DFT results

When a Si DB backed by three O atoms near the Si(111)/SiO2 interface (4.8 Å into the amorphous SiO2 from interface 2, Fermi level at the VBM of Si, against H2 molecules) is calculated with HISS (remark: one site in one model; not checked against measurements), the E_f from the H-passivated site, q = +1 is 1.92 eV, the E_f from the H-passivated site, q = 0 is 2.07 eV and the E_f from the H-passivated site, q = -1 is 4.43 eV.